Mo6CoMn2Ni3 [P4mm] by DFT-PBEsol => volume per atom 12.9 Å^3/atom
epsilon-Bi2O3 [Pccn], -3.6% biaxial strain in the (001) plane, other dimensions held by DFT-PBEsol => effective mass of electrons 0.52 mₑ
monoclinic Al₈GaInAs₄P₆ [#6] by DFT (r2SCAN) => average nearest-neighbor distance at the 4-coordinate P site 2.411 Å
Sb2Si3S9 [P63/m], +2% biaxial strain in the (0001) plane by rev-vdW-DF2 => hole eff. mass (directional harmonic avg.) 1.792 mₑ, E(ε) − E(0) 3.009 meV atom⁻¹, avg. in-plane stress (+ = tension) 0.952 GPa
monoclinic C₃H₉ClPb [#11], at 4 GPa by MN12-SX => computed minimum vertical band gap 5.153 eV
cubic LaFeO3 [Pm-3m] by DFT (LDA) (remark: doubtful: it includes the strain energy of another functional's geometry) => relative energy vs. the P4/mbm polymorph -28.98 meV atom⁻¹
monoclinic Sn₃In₃Ir₄ [#10] by DFT-PBEsol => bulk modulus 151 GPa
MgGaBSe2STe [P1] by DFT (r2SCAN) (remark: doubtful) => hole eff. mass (directional harmonic avg.) 1.107 mₑ